Computed values

Crystal, Symmetry, Method, Result
Mg2V2O7, P-1, r²SCAN, elastic constant (C24) 1.8 GPa; elastic constant (C25) 5.3 GPa; elastic constant (C26) 14.1 GPa; elastic constant (C34) -10.2 GPa; elastic constant (C35) 19.0 GPa; elastic constant (C36) -3.0 GPa
SrPdPtSn, R3m, r²SCAN, resistivity times mean free path along worst axis 49.2 ×10⁻¹⁶ Ω m²